ZnCuRh2 in Cm | r²SCAN | quadrupole coupling size (Zn) 9.02 MHz | highest NQR line (Zn) 2.64 MHz
Ga2Cu2MgSc in P-3m1 | r²SCAN | interband ε2 (0.5 eV) 52 | interband ε2 (0.75 eV) 27 | interband ε2 (1 eV) 17 | interband ε2 (1.25 eV) 15 | interband ε2 (1.5 eV) 15 | interband ε2 (2 eV) 14
Ga6Zr2Sc in P6/mmm | r²SCAN | states at the Fermi level 0.34 per eV per atom
InMg11Y in C2/m | r²SCAN | field gradient Vzz (Y) 2.89 ×10²¹ V/m² | field gradient's asymmetry (Y) 0.65 | field gradient Vzz (In) -4.88 ×10²¹ V/m² | field gradient's asymmetry (In) 0.09 | quadrupole coupling size (In) 91.2 MHz | highest NQR line (In) 15.2 MHz
Fe7Ta4Ge6 in Im-3m | r²SCAN | electrons per atom (filled shells, Ta 5d) 4.1 | band centre from the Fermi level (filled shells, Ta 5d) -3.09 eV | electrons per atom (filled shells, Fe 3d) 6.9 | band centre from the Fermi level (filled shells, Fe 3d) -2.45 eV | electrons per atom (filled shells, Ge 4s) 1.4 | band centre from the Fermi level (filled shells, Ge 4s) -9.94 eV
Sn4InCu3Sr2 in P-4m2 | r²SCAN | wavelength (dip in reflectance) 650 nm | reflectance (dip in reflectance) 48 %
Gd3B2O6F3 in C2/c | r²SCAN | electron density of states mass 37 m_e | effective density of conduction states at 300 K 5.6e+21 per cm³ | distance to the next conduction band of its spin 0.00 eV | distance to the conduction bottom of the other spin 0.20 eV | hole mass 7.8 m_e | hole density of states mass 10 m_e
Rh7ScCa2As3 in I-4m2 | r²SCAN | nearest neighbours (Rh–As) 2.32 Å | nearest neighbours (Rh–Rh) 2.77 Å | nearest neighbours (Sc–Rh) 2.77 Å | nearest neighbours (Ca–As) 3.08 Å
Au2Pt in R-3m | r²SCAN | interband ε2 (0.5 eV) 77 | interband ε2 (0.75 eV) 32 | interband ε2 (1 eV) 21 | interband ε2 (1.25 eV) 21 | interband ε2 (1.5 eV) 21 | interband ε2 (2 eV) 16
RhTa8 in I4/mmm | r²SCAN | mean Bader charge (Ta) 0.18 e | mean Bader charge (Rh) -1.40 e
SnLa3N in P63/mmc | r2SCAN+rVV10 | energy of formation -1.1 eV/atom
Y2Zn5Ga in Cmcm | r²SCAN | electrons per atom (filled shells, Ga 4p) 3.1 | band centre from the Fermi level (filled shells, Ga 4p) -2.02 eV
ReCs2BrCl5 in I4mm | r2SCAN+rVV10 | energy above hull 2 meV/atom | cohesive energy 3.60 eV/atom | density 4.36 g/cm³ | formation energy with spin-orbit coupling -1.634 eV/atom
Ba3As2P4O16 in C2/c | HSE | theoretical least direct gap 6.17 eV | theoretical band gap with spin-orbit coupling 6.16 eV
YCoGe in Pnma | r²SCAN | bulk modulus 94 GPa
RbSrB3H12 in Pna21 | r²SCAN | mean electron mass 0.94 m_e